Compound & Space group & System & Method & Remark & Formation energy [eV] \\
\hline
SnSi9 & Cm & neutral Sn-on-Si antisite (site 6 of 9), 30-atom cell, Si-rich & revTPSS & doubtful: it includes the strain energy of another functional's geometry & -0.33 \\
orthorhombic perovskite BaTiO₃ & - & neutral oxygen vacancy (V_O) (next to 2 Ti), supercell size: 30 atoms, reference: pure elements & SevenNet-l3i5 (machine-learned potential) & - & 5.62 \\
Cl2 Cu1 N2 Rh2 & R3m & neutral rhodium-on-copper antisite (Rh_Cu) (3-fold site), supercell size: 28 atoms, reference: pure elements & PET-OMAD-S (machine-learned potential) & - & 0.31 \\
Sn2Si3C4Ge & Cm & neutral Ge-on-Si antisite (site 2 of 3), 30-atom cell, from the pure elements & PET-MAD-S 1.6 (machine-learned potential) & - & 1.03 \\
MoAl5 & P-1 & neutral Mo vacancy, 36-atom cell, Mo-rich & r2SCAN & - & 3.25 \\
Co3 Fe3 O8 & R-3m & neutral cobalt vacancy (V_Co) (6-fold site), supercell size: 28 atoms, reference: pure elements & PBEsol & - & 1.04 \\
Bi1 Ge1 S4 Sb1 & R3m & neutral antimony-on-germanium antisite (Sb_Ge), supercell size: 28 atoms, reference: pure elements & rev-vdW-DF2 & - & 0.21 \\
Al1 In1 N2 & R-3m & neutral indium-on-aluminum antisite (In_Al), supercell size: 28 atoms, reference: pure elements & SevenNet-l3i5 (machine-learned potential) & - & 3.26 \\
Ge1 Sb1 Zr1 & P4/nmm & neutral germanium vacancy (V_Ge), supercell size: 24 atoms, reference: pure elements & PBEsol & - & 2.19 \\
Ge1 Pb2 & I-4m2 & neutral germanium vacancy (V_Ge), in the lead-rich limit, using a cell of 30 atoms & optB88-vdW & doubtful: it includes the strain energy of another functional's geometry & 0.59 \\
Al1 N3 Y2 & R3 & neutral aluminum vacancy (V_Al) (site 2 of 2), supercell size: 24 atoms, reference: pure elements & rSCAN & doubtful: it includes the strain energy of another functional's geometry & 8.17 \\
B20 NiSi & - & neutral hydrogen at an interstitial site (Hᵢ), in the silicon-rich limit, using a cell of 32 atoms & r2SCAN & - & 1.72 \\
Al1 B1 N2 & Pm & neutral aluminum vacancy (V_Al), supercell size: 32 atoms, reference: pure elements & PBEsol & - & 5.52 \\
schafarzikite-type ZnSb₂O₄ & - & neutral oxygen vacancy (V_O) (next to 2 Sb and 1 Zn), supercell size: 28 atoms, reference: pure elements & PBEsol & - & 3.52 \\
Li2 S1 & I4/mmm & neutral interstitial sulfur (Sᵢ), (001) biaxial strain ε = -1%, 48-atom cell, S-rich limit & WC & doubtful: it includes the strain energy of another functional's geometry & 1.58 \\
brucite-type H₂CdO₂ & - & neutral cadmium vacancy (V_Cd), biaxially strained by -1.6% in the (0001) plane (ordered-cell indices), supercell of 45 atoms, chemical potentials of the pure elements & PBE+D3(BJ) & - & 4.38 \\
C1 N1 Zr3 & R3c & neutral oxygen at an interstitial site (Oᵢ), supercell size: 30 atoms, reference: pure elements & PBE & - & -5.18 \\
Si4GeC3 & P-43m & neutral C vacancy, 32-atom cell, from the pure elements & PET-OMAD-S (machine-learned potential) & - & -0.71 \\
Hf1 O8 Si1 Zr2 & Cmm2 & neutral oxygen vacancy (V_O) (site 2 of 4), supercell size: 24 atoms, reference: pure elements & PBE & - & 6.37 \\
Al1 Ga2 In1 O6 & Cm & neutral indium-on-gallium antisite (In_Ga) (site 2 of 2), supercell size: 30 atoms, reference: pure elements & PBE & - & 1.34 \\
Ge7 Si1 & Pmn2₁ & neutral germanium vacancy (V_Ge) (site 2 of 7), in the germanium-rich limit, using a cell of 32 atoms & SevenNet-0 (machine-learned potential) & - & 1.89 \\
L12 Au₃Cu & - & neutral gold vacancy (V_Au), in the gold-rich limit, using a cell of 32 atoms & PBE+D4 & doubtful: it includes the strain energy of another functional's geometry & 1.07 \\
Hf1 O8 Ti1 Zr2 & I-4 & neutral interstitial zirconium (Zrᵢ), supercell size: 24 atoms, reference: pure elements & PBE & doubtful: it includes the strain energy of another functional's geometry & 2.87 \\
Sn2GeSi & P3m1 & neutral Sn-on-Ge antisite (next to 1 Si and 3 Sn), 32-atom cell, from the pure elements & RPBE & doubtful: it includes the strain energy of another functional's geometry & 0.54 \\